Simulation summary

Zr2Te5S (space group Pm) by HSE06+D3(BJ) (remark: doubtful: it includes the strain energy of another functional's geometry) -> enthalpy of formation -0.94 eV atom⁻¹
RhS₄Ti₂ (space group C2/m, no. 12) by PET-MAD-S 1.6 (machine-learned potential) -> enthalpy of formation -1.37 eV atom⁻¹
Hf₂Se₁₀Sn₃ (space group C2/m, no. 12) by r²SCAN+D3(BJ) -> enthalpy of formation -0.84 eV atom⁻¹
AlAu₄Ti₃ (space group I4/mmm, no. 139) by DFT (PBEsol) -> enthalpy of formation -0.44 eV atom⁻¹
ordered Mo₀.₇₅W₀.₂₅Pt (space group Fmm2, no. 42) by PET-OMAD-S (machine-learned potential) -> enthalpy of formation -0.33 eV atom⁻¹
Se₆Sn₂Zr (space group P3̄1m, no. 162), isolated sheet, 1 layer thick by SOGGA (remark: doubtful: it includes the strain energy of another functional's geometry) -> enthalpy of formation -0.58 eV atom⁻¹
Al₂CaMg₂N₄ (space group Cm, no. 8) by DFT (PBEsol) -> enthalpy of formation -1.15 eV atom⁻¹
Hf2Rh2Au (space group P4/mbm) by r²SCAN+SOC (remark: doubtful: it includes the strain energy of another functional's geometry) -> enthalpy of formation -0.78 eV atom⁻¹